Simulation summary

According to DFT (PBEsol), HfSn3O8 [I-42m] (at 5 GPa) has a directionally averaged hole effective mass (harmonic mean) of 1.889 m₀. At the DFT (PBE) level, the cesium lead chloride Cs<sub>4</sub>PbCl<sub>6</sub> [R-3c] (under biaxial strain of -2.4% in the (11-20) plane) (remark: doubtful) shows a directionally averaged hole effective mass (harmonic mean) of 4.660 m₀.